{"formula": "zincite (zinc oxide)", "case": "N-vacancy pair (N_O–V_Zn), charge -2, spin 1/2, about Cs symmetry, nucleus: Zn with 1 N at 1.91 Å and 3 O at 1.96 to 2.03 Å, 1.91 Å from the atom with the most spin", "xc": "PBEsol on HSE06 geometries", "remark": "the isotropic part lacks core polarization", "⁶⁷Zn isotropic hyperfine interaction A_iso [MHz]": -29.3, "⁶⁷Zn anisotropic hyperfine constant b (A∥ = a + 2b) [MHz]": 3.73}
{"formula": "vanadium trialuminide", "sg": "I4/mmm", "case": "(001)-oriented surface, outer planes as cut: AlV/Al2/AlV/Al2 at depths of 0.0/2.1/4.1/6.2 Å, axes: 3.8 × 3.8 × 8.3 Å", "xc": "optB88-vdW//rev-vdW-DF2", "remark": "not checked against measurements", "surface energy (at mid-range chemical potentials) [J/m²]": 2.27}
{"formula": "silicon-I", "case": "Sb-N pair (Sb_Si–N_i), charge +1, Cs symmetry, local vibrational mode: the highest of 2", "xc": "PBEsol at r²SCAN's lattice", "harmonic wavenumber for a supercell of 64 lattice sites with single-k-point sampling [cm-1]": 906}
{"formula": "the gas-phase reaction Zn(N(CH3)2)(C2H5) → ZnH(N(CH3)2) + C2H4", "xc": "rev-vdW-DF2//PBE0-D3(BJ)", "remark": "the same calculation in ωB97M-V missed its lab check on main-group barriers", "activation enthalpy of an individual reaction step at 298 K [kJ/mol]": 187.5}
{"formula": "α-Al2O3 (surface orientation (0001), no adsorbates)", "case": "ordered monolayer of the thiol C6H5F9S (R-SH → RS* + H*, R = 1H,1H,2H,2H-perfluorohexyl, H* on a surface anion), 3.41 molecules per nm², 2 per cell", "xc": "optB88-vdW on rev-vdW-DF2 geometries", "remark": "this kind of calculation missed its lab check; such changes were mostly too negative", "vacuum level shift ΔE_vac on coating, excluding band bending [eV]": 1.14}
{"formula": "gas-phase reaction InMe2(dmp) + H2O → InMe2(OH) + NMe2Pr", "case": "dmp: 3-dimethylaminopropyl", "xc": "PBE0-D3(BJ)", "imaginary frequency of the transition state (absolute value) [cm-1]": 1261, "O-H distance of the breaking bond at the TS [Å]": 1.219, "In-C distance of the breaking bond at the TS [Å]": 2.633, "forming C-H bond length in the transition state [Å]": 1.417, "forming In-O bond length in the transition state [Å]": 2.257}
{"formula": "bare TiN(100)", "case": "butanethiol adsorbed, 1.16 nm² cell", "xc": "r²SCAN+rVV10", "change in the surface-normal dipole moment per cell on adsorption, positive if its positive end is on the vacuum side [e Å]": 0.30, "ΔΦ [eV]": -0.48, "zero-point energy (ZPE) contribution to the adsorption energy [eV]": 0.02, "entropy of adsorption in the harmonic approximation at 250 °C and 1 bar [J/(mol K)]": -181}
{"formula": "otherwise clean Ge(001)-2×1 with its in-plane lattice constant strained by −1.5%", "case": "reaction H* + H* → H2(g) (recombinative desorption) at the two atoms of one dimer (Ge-H and Ge-H), 2.48 nm² cell", "xc": "RPBE//r²SCAN+rVV10", "remark": "r2SCAN+rVV10 missed its lab check on barriers; a higher saddle may lie on the way; other bonds change too; the surface rearranged as it relaxed", "activation energy [eV]": 1.74, "reverse barrier from the adsorbed products [eV]": 1.04}
{"formula": "wurtzite aluminum nitride", "case": "interstitial H atom (H_i), net spin 1 μB at charge 0 and 0 μB at charge -1", "xc": "DFT-r2SCAN", "remark": "one charge is never the lowest (negative U); such values missed their lab check", "reorganization energy in charge state 0, from the optimized geometry of charge state -1 [eV]": 1.07, "S_HR in charge state 0, from the geometry of charge state -1": 17, "effective vibrational energy ħΩ of the charge 0 state along the 0/-1 configuration coordinate [meV]": 58, "reorganization energy in charge state -1, from the optimized geometry of charge state 0 [eV]": 1.32, "S_HR in charge state -1, from the geometry of charge state 0": 18, "effective vibrational energy ħΩ of the charge -1 state along the 0/-1 configuration coordinate [meV]": 68}
{"formula": "CH3Cl(ads) on HfSi(210) (Si-term., b < c < a)", "xc": "r²SCAN+rVV10//rev-vdW-DF2", "remark": "the same calculation in rev-vdW-DF2 missed its lab check", "adsorption energy (negative values indicate binding) [eV]": -0.86, "formation energy relative to CH4(g), HCl(g) and H2(g) [eV]": 0.08}
{"formula": "amorphous InGaZnO4 (cooled at 270 K/ps)", "case": "Zn atom (bonded to 4 O; 2.72 Å from the defect) at interstitial H (charge -1; as a hydroxyl; nearest metals Zn at 2.6 Å, Zn at 2.7 Å, Zn at 2.8 Å, In at 2.9 Å and In at 3.3 Å)", "xc": "LAK on r²SCAN geometries", "remark": "such values missed their lab check; a learned potential made the glass; metals trap two of the electrons, and in HSE06 such forms are almost never as stable as charge +1; includes a lasting rearrangement of the glass", "⁶⁷Zn quadrupolar coupling constant C_Q [MHz]": -20.2}
{"formula": "amorphous mixed oxide of indium, gallium and zinc in the atomic proportions 3:1:1", "case": "interstitial H (charge +1)", "xc": "DFT-r2SCAN", "remark": "not checked against measurements; a learned potential made the glass; without the cell's charged background, about 0.2 eV higher per unit of positive charge; with the core hole its sign may differ; some sites include a lasting rearrangement of the glass", "defect-induced change in the average initial-state 1s binding energy of the same non-hydroxyl oxygen atoms within 4 Å of the defect (mean across 16 sites) [eV]": 0.11, "minimum over 16 defect sites of the mean initial-state O 1s core-level binding-energy shift of non-hydroxyl O atoms within 4 Å of the defect, relative to the same atoms without the defect [eV]": 0.04, "initial-state O 1s core-level shift (CLS) in binding energy, averaged over non-OH O within a 4 Å radius of the defect versus the same atoms in the pristine host, highest among 16 defect sites [eV]": 0.17}
{"formula": "polar orthorhombic (Pca21) Hf0.5Zr0.5O2 with Ga on 12.5% of the cation sites and Nb on 12.5% of the cation sites", "case": "stress-free, one quasi-random Hf12Zr12Ga4Nb4O64 cell", "xc": "DFT-PBEsol", "remark": "not checked against measurements", "direction-averaged optical permittivity": 5.49}
{"formula": "β-silicon nitride", "sg": "P63/m", "case": "P-O pair (P_Si–O_i), charge 0, spin 1/2, about Cs symmetry, nucleus: Si with 4 N at 1.73 to 1.75 Å, 3.34 Å from the atom with the most spin, mean of 2 alike", "xc": "PBEsol on HSE06 geometries", "site spin magnetisation (Voronoi-cell integration) [electrons]": 0.001}
{"formula": "the gas-phase reaction PtCpMe3 → PtMe3 + Cp", "xc": "a collision-limit estimate on ωB97M-V//PBE0-D3(BJ)", "remark": "not checked against measurements", "log₁₀ of the upper-bound high-pressure-limit rate coefficient in s⁻¹ at 200 °C": -13.1, "log₁₀ of the upper-bound high-pressure-limit rate coefficient in s⁻¹ at 300 °C": -7.2, "log₁₀ of the upper-bound high-pressure-limit rate coefficient in s⁻¹ at 400 °C": -3.0}
{"formula": "Al(CH3)3 on a clean RuO2(110) slab", "case": "coverage 0.85 per nm², intact", "xc": "r²SCAN+rVV10", "remark": "this method missed its lab check; the slab's magnetism is unchecked; the slab's magnetism is probably much exaggerated; at best metastable, as a reacted form is lower in r2SCAN+rVV10", "ΔE_ads relative to ½ Al2(CH3)6(g) [eV]": -2.07}